With r2SCAN on r2SCAN+rVV10 geometries, we obtain for an O atom (bonded to C, and to Ti of the surface) of intact adsorbed butanal on (001)-oriented anatase TiO2 after surface hydroxylation (4.7 × 10¹⁴ terminal OH groups/cm²) (0.78 nm⁻² coverage) (remark: the real surface's full reconstruction is left out; at best metastable, as a reacted form is lower; a bond of the surface opens) a ground-state q_Bader(O) of -1.22 e, a q_Bader(O) with the core hole (hole charge included) of -0.73 e and a Bader electrons gained by the adsorbate upon core-hole creation (overestimates the charge transfer) of 0.36.
With ωB97X-D3(BJ), we obtain for gaseous SnH2 a μ of 0.59 D.
With RPBE on r2SCAN+rVV10 geometries, we obtain for the short-circuited Ru(0001)/Pca2_1-Hf0.5Zr0.5O2(111)/Ru(0001) heterostructure (6 cation planes, ordered alloy film, hcp Ru strained in-plane to the film, monodomain with abrupt interfaces, P from cubic fluorite, top electrode's first atomic layer swapped entirely for Pt, up-polarized (toward the top interface)) (remark: not checked against measurements) an out-of-plane electric field E_z inside the film (negative if antiparallel to P) of 1.7 MV/cm.
Calculations on a lone niobium adatom on monolayer WS2 with transition-state theory on PBEsol with r2SCAN+rVV10's prefactor (remark: the same calculation in r2SCAN+rVV10 missed its lab check on barriers; the adatom is metastable, as it's lower once it enters or rearranges the surface) yield a Γ_hop per path in the easiest direction at 25 °C of 0.47 s⁻¹, a Γ_hop per path in the easiest direction at 100 °C of 230 s⁻¹, a Γ_hop per path in the easiest direction at 250 °C of 270000 s⁻¹ and a Γ_hop per path in the easiest direction at 400 °C of 1.4e+07 s⁻¹.
With HISS, we obtain for interstitial H near the interface of orthorhombic HfO2(100) on amorphous SiO2 (1.9 Å into the amorphous SiO2 from interface 1, bonded to 1 O at charge +1, bonded to 1 Si at charge -1) (remark: one site in one model; its depth differs with its charge; the same calculation in HSE06 missed its lab check) a position of the +1/-1 level above the valence-band top of orthorhombic HfO2 of 4.82 eV.
Calculations on the gas-phase oxidative addition Ru(CH3)Cp(CO) + HBr → RuH(CH3)CpBr(CO) with ωB97X-D3(BJ) (remark: a species has a lower, rearranged form) yield a Br–H distance in the product (broken bond) of 2.48 Å, a product Mayer bond order for the broken bromine–hydrogen bond of 0.03, a length of the newly formed Ru–Br bond in the product of 2.50 Å, a MBO of the newly formed Ru–Br bond in the product of 0.86, a length of the newly formed Ru–H bond in the product of 1.57 Å and a MBO of the newly formed Ru–H bond in the product of 0.77.
With r2SCAN on r2SCAN+rVV10 geometries, we obtain for a C atom (in C11H10Co2O5; bonded to O and 2 Co) of the adsorbed product of the step CCTBA → CO* + C11H10Co2O5* (CCTBA dissociates at its Co-C bond) on clean (100)-oriented TiN surface (0.86 nm⁻² coverage) (remark: the product may have lower forms) a ground-state q_Bader(C) of 0.70 e, a q_Bader(C) with the core hole (hole charge included) of -0.02 e and a Bader electrons gained by the adsorbate upon core-hole creation (overestimates the charge transfer) of 0.86.
Calculations on vanadium (V, which isn't a vacancy) on Y's site in cubic Y2O3 (Ia-3) (on the Y site with 6 O neighbours at a mean 2.28 Å, net spin 0 μB at charge +2 and 1 μB at charge +1) with DFT-r2SCAN (remark: such values missed their lab check) yield a structural relaxation energy of the q = +2 state from the atomic positions of the q = +1 state of 1.06 eV, a Huang–Rhys factor on the q = +2 potential energy surface, starting from the q = +1 structure of 26, a 1D effective phonon energy ħΩ, charge +2, +2/+1 CCD of 34 meV, a structural relaxation energy of the q = +1 state from the atomic positions of the q = +2 state of 1.22 eV, a Huang–Rhys factor on the q = +1 potential energy surface, starting from the q = +2 structure of 35 and a 1D effective phonon energy ħΩ, charge +1, +2/+1 CCD of 30 meV.
Calculations on a C atom (in a molecule with no bond to the surface; bonded to H, 2 C and Co; one of 5 alike) of intact adsorbed CoCp(CO)2 on amorphous SiO2 with 4.1 OH groups/nm² (0.69 nm⁻² coverage) with r2SCAN ΔSCF on r2SCAN+rVV10 geometries (remark: not checked against measurements; one small patch, and a learned potential made the glass; the surface is metastable, as it has a lower form) yield a core-level C 1s binding-energy shift (relative to C bonded to H, 2 C and Co in gaseous CoCp(CO)2) of -0.61 eV and an initial-state part of the C 1s shift (relative to C bonded to H, 2 C and Co in gaseous CoCp(CO)2) of 0.15 eV.
With G0W0@ωB97X-D3(BJ)//ωB97X-D3(BJ), we obtain for gaseous In(NCO)3 (name: tris(isocyanato)indium) (remark: not checked against measurements) a binding energy of occupied level 2, counted from the highest, with levels of like energy grouped of 12.0 eV, a binding energy of occupied level 3, counted from the highest, with levels of like energy grouped of 15.8 eV, a binding energy of occupied level 4, counted from the highest, with levels of like energy grouped of 16.2 eV, a binding energy of occupied level 5, counted from the highest, with levels of like energy grouped of 16.5 eV, a binding energy of occupied level 6, counted from the highest, with levels of like energy grouped of 17.5 eV and a binding energy of occupied level 7, counted from the highest, with levels of like energy grouped of 17.9 eV.
Calculations on Ru(CH3)F4 + Al(CH3)3 → Ru(CH3)2F3 + Al(CH3)2F (gas-phase ligand exchange) with PBE0-D3(BJ)//ωB97X-D3(BJ) (remark: not checked against measurements) yield a reaction enthalpy ΔH_r (298 K) of -136.5 kJ mol⁻¹.
With DFT-HSE06, we obtain for F on O's site in amorphous In-Ga oxide (In:Ga = 1:5) (at an O site originally bonded to Ga at 1.84 Å, Ga at 1.87 Å, In at 2.09 Å) (remark: a learned potential made the glass; not checked against measurements; one site in one model; includes a lasting rearrangement of the glass) an O-vacancy filling reaction energy vs. ½F2 (q_empty = 0, q_filled = +1, E_F at CBM, favorable below zero) of -4.56 eV.
Calculations on gaseous Zn(NiPr2) (name: (diisopropylamido)zinc) with binary-encounter-Bethe (BEB) theory on Hartree-Fock orbitals with an ωB97M-V threshold (remark: not checked against measurements) yield a Maxwellian EII rate coefficient at kT_e = 2 eV of 1.1e-15 m³/s and a Maxwellian EII rate coefficient at kT_e = 3 eV of 6.1e-15 m³/s.
Calculations on an O atom (bonded to O, and to Ga and In of the surface) of intact adsorbed O2 on bare In0.5Ga0.5As(110) (coverage 0.69 per nm²) with r2SCAN on r2SCAN+rVV10 geometries (remark: the alloy is an ordered stand-in; a bond of the surface opens; less sure, as electrons probably drifted into a level that the hole pulls down) yield a q_Bader(O) with the core hole (hole charge included) of -0.51 e and a Bader electrons gained by the adsorbate upon core-hole creation (overestimates the charge transfer) of 0.67.
Calculations on a C atom (in C4F5; bonded to C and F, and to O of the surface) of reacted hexafluorobutadiene (split into F (on Hf) and C4F5 (on O)) on hydroxylated m-HfO2(-111) termination (per nm²: 2.3 terminal OH, 2.3 μ-OH, 2.3 H2O) (0.76 nm⁻² coverage) with r2SCAN ΔSCF on r2SCAN+rVV10 geometries (remark: its lab check passed, but had no case like this; other products may be lower) yield a binding energy E_b of the carbon 1s level with respect to the vacuum level of the surface without adsorbates (calibrated to one measured line) of 293.19 eV.
With G0W0@ωB97X-D3(BJ)//ωB97X-D3(BJ), we obtain for gaseous BCl3(SMe2) (name: trichloro(dimethyl sulfide)boron) a binding energy of occupied level 1, counted from the highest, with levels of like energy grouped of 10.6 eV, a binding energy of occupied level 2, counted from the highest, with levels of like energy grouped of 11.0 eV, a binding energy of occupied level 3, counted from the highest, with levels of like energy grouped of 11.6 eV, a binding energy of occupied level 4, counted from the highest, with levels of like energy grouped of 12.1 eV, a binding energy of occupied level 5, counted from the highest, with levels of like energy grouped of 13.8 eV and a binding energy of occupied level 6, counted from the highest, with levels of like energy grouped of 14.4 eV.
Calculations on acidic Ge–Si hydrolysis (cluster: GeH(SiH3)(OH)-SiH3, model for: SiGe, etchant: aq. H3O⁺) (3 additional explicit water molecules, 1 M etchant, direct pathway without adduct formation) with ωB97M-V/C-PCM//B3LYP-D4 (remark: this method missed its lab check; a structure keeps a stray imaginary mode; probably too high, as the hydronium must stay beside the bond) yield a ΔG‡ relative to separated reactants (Ge-O forming, Ge-Si breaking, H transfer, 25 °C) of 196.1 kJ mol⁻¹.
Calculations on the reaction H(surface) + 1/2 Br2(g) → Br(surface) + 1/2 H2(g) on H-covered 4H-SiC(000-1) face (H:C = 1:1 in the top layer) after 3.1 H per nm² are replaced by Br (lateral cell area of 0.98 nm²) with HSE06//r2SCAN+rVV10 (remark: r2SCAN+rVV10 missed its lab check on metals; on the hexagonally stacked one of this polytype's two terraces) yield an average reaction energy from zero to this coverage of 0.27 eV.
Calculations on the As_C–C_i pair in diamond (carbon) (minimum-energy configuration at every charge state) with DFT-HSE06 (remark: the spin is unsure) yield a ΔE_f (q = +1, E_F = E_VBM) at a hydrostatic volume change ΔV/V_0 = -1.5% of 936 meV, a ΔE_f (q = +1, E_F = E_VBM) at a hydrostatic volume change ΔV/V_0 = +1.5% of -911 meV, a strain-induced change in formation energy of the defect in charge state +1 with the Fermi level at the valence band maximum, most favourable orientation, (001) biaxial strain of -2% of 1589 meV, a strain-induced change in formation energy of the defect in charge state +1 with the Fermi level at the valence band maximum, most favourable orientation, (001) biaxial strain of +2% of -2299 meV, an E_form(ε = -1%) − E_form(ε = 0), uniaxial σ ∥ [110], q = +1, E_F = E_V, lowest-energy orientation of 380 meV and an E_form(ε = +1%) − E_form(ε = 0), uniaxial σ ∥ [110], q = +1, E_F = E_V, lowest-energy orientation of -612 meV.
Calculations on the reaction Zn(C2H5)* + PtF6* → Zn(C2H5)F* + PtF5* on Pt(111) with rev-vdW-DF2 (remark: this method missed its lab check; the path may rise further; a lower minimum lies just before the saddle; only an estimate, as no saddle converged; further bonds break past the saddle; the top lies below the separated reactants or products) yield an activation barrier with respect to the separately adsorbed reactants of -0.28 eV.
Calculations on Al(CH3)2Cl on the Al-terminated (110) surface of Al3Ti precovered with 17.9 Ti/nm² (simulation cell of 1.4 nm² in the surface plane) with rev-vdW-DF2 (remark: the program warned about an electronic state; an adsorbate has partly split; an adsorbed state may be short-lived; it may split as it lands) yield a net atoms-in-molecules (AIM) charge of the adsorbate of -1.53 e, a ΔΦ_ads of -0.08 eV and a highest harmonic vibrational frequency of the adsorbate of 3021 cm^-1.
Calculations on gaseous [AlMe2(OiPr)]2 (name: isopropoxodimethylaluminium dimer) with G0W0@ωB97X-D3(BJ)//ωB97X-D3(BJ) (remark: not checked against measurements) yield a binding energy of occupied level 2, counted from the highest, with levels of like energy grouped of 9.6 eV, a binding energy of occupied level 3, counted from the highest, with levels of like energy grouped of 10.5 eV, a binding energy of occupied level 4, counted from the highest, with levels of like energy grouped of 11.0 eV, a binding energy of occupied level 5, counted from the highest, with levels of like energy grouped of 11.4 eV, a binding energy of occupied level 6, counted from the highest, with levels of like energy grouped of 11.8 eV and a binding energy of occupied level 7, counted from the highest, with levels of like energy grouped of 12.6 eV.
Calculations on the CH3CH2O adsorbate on molybdenum (110) with ethylbenzene preadsorbed at an areal density of 1.7 nm⁻² (1.75 nm² cell, PhEt: ethylbenzene) with optB88-vdW//rev-vdW-DF2 (remark: the same calculation in rev-vdW-DF2 missed its lab check on clean surfaces; the search may have missed a lower arrangement of the layer) yield an E_form (ref. CH4(g), H2O(g), H2(g)) of -0.12 eV.
Calculations on a Ga vacancy with added 3 H near the interface of amorphous Al2O3 on β-Ga2O3(-201) (depth 2.3 Å in β-Ga2O3 (from interface 1)) with DFT-HSE06 (remark: one site in one model; not checked against measurements) yield a binding energy (positive if bound) relative to 3 free H atoms (Fermi level at mid-gap of β-Ga2O3) of 14.98 eV and a binding energy (positive if bound) relative to 3 free H atoms (Fermi level at the CBM of β-Ga2O3) of 8.81 eV.
Calculations on F_i migration in Au (gold) (Fm-3m) (at 1 bar F2, assuming a dilute solution and no compound formation) with RPBE + harmonic transition-state theory on rescaled r2SCAN geometries and vibrations (remark: not checked against measurements) yield a base-10 logarithm of the permeability in atoms per meter per second at 100 °C of 10.8, a base-10 logarithm of the permeability in atoms per meter per second at 400 °C of 14.2 and a base-10 logarithm of the permeability in atoms per meter per second at 800 °C of 15.8.
Calculations on a free-standing (0001) film of 7 cation layers cut from wurtzite (P63mc) ZnO (2×2 cell, with 2 × (OH⁻ added on the positive face and H⁺ added on the negative face), doped with 2 N for O and 1 O vacancy per 36 Å² cell, dopants in the outermost cation layer at the polarization's negative face) with r2SCAN+rVV10 (remark: not checked against measurements) yield an average bond-vector change from doping in cation layer 7, counting from the positively polarized face of 0.81 Å.
With optB86b-vdW on r2SCAN geometries, we obtain for Os_Si in WSi2 (tungsten disilicide) (I4/mmm) (element-rich limits at μ_i = μ_i(pure element) or where a vacancy formation energy reaches zero, other compounds neglected) (remark: not checked against measurements; may not be converged with the cell's size) a solution energy of Os under W-rich conditions, relative to bulk Os of 3.09 eV and a solution energy of Os under Si-rich conditions, relative to bulk Os of 3.55 eV.
With DFT-r2SCAN, we obtain for a Ga atom (with a share of the trapped electrons; neighbours O at 1.87, 1.90 and 1.90 Å; nearest metal Zn at 2.42 Å; 1.63 Å from the defect) at an O vacancy with one H 3.4 Å away (charge -1; as H on metal; the missing O was bonded to 1 Ga and 3 Zn; the metals nearest to the vacant site are Zn at 1.5 Å, Ga at 1.6 Å, Zn at 2.8 Å, Zn at 3.3 Å and Zn at 3.4 Å) in amorphous multicomponent oxide with In, Ga and Zn cations in a mole ratio of 1:1:2 (remark: not checked against measurements; a learned potential made the glass; metals trap two of the electrons, and in HSE06 such forms are almost never as stable as charge +1; without the cell's charged background, about 0.2 eV higher per unit of positive charge; with the core hole its sign may differ) a Ga 1s binding energy shift in the initial-state approximation, relative to the Ga mean in the pristine film of -0.22 eV and an initial-state gallium 1s core-electron binding energy minus that of the same atom without the defect of 0.34 eV.
Calculations on Au diffusing by the vacancy mechanism in IrSi (iridium monosilicide) (Pnma) (Si sublattice, paired with V_Si, lattice parameters b < a < c) with RPBE on r2SCAN geometries (remark: not checked against measurements; activation energies built on it missed their lab check) yield a migration energy along [010] of 1.00 eV, an upper bound on the migration barrier for three-dimensional diffusion of 1.96 eV and a highest transition-state energy among the impurity hops, referenced to the ground-state impurity–vacancy complex of 0.27 eV.
Calculations on an ordered monolayer of the carboxylic acid C7H5F9O2 (R-COOH → RCOO* + ½ H2, R = 1H,1H,2H,2H-perfluorohexyl) on unfunctionalized NiAl(110) with optB88-vdW on rev-vdW-DF2 geometries (remark: not checked against measurements; a small difference, which magnifies errors) yield an energy change per molecule added on taking the packing density from 2.47 to 2.89 per nm² (negative if energy is released) of -2.9 eV and an energy change per molecule added on taking the packing density from 2.89 to 3.46 per nm² (negative if energy is released) of -1.7 eV.
Calculations on one impact of a neutral 25 eV He atom on bare W(100) surface (incidence along the surface normal, lateral distance 1.86 Å to one W at the top and 1.91 Å to another W at the top, slab temperature 0 K) with DFT-r2SCAN (remark: not checked against measurements; one trajectory, not a mean) yield a long-term energy change, relaxed He-bearing slab and sputtered species at rest, relative to the intact slab plus the free He projectile of 6.21 eV.
With DFT-HSE06, we obtain for Ga adatom on a freestanding 2H-WSe2 monolayer (remark: such values missed their lab check) a (+1/0) charge transition level above the VBM of 1.53 eV, a (+1/0) charge transition level below the CBM of 0.55 eV, an ε(+1/0) vs. vacuum of -3.95 eV, a (0/−1) charge transition level above the VBM of 2.28 eV, a (0/−1) charge transition level below the CBM of -0.20 eV and an ε(0/-1) vs. vacuum of -3.20 eV.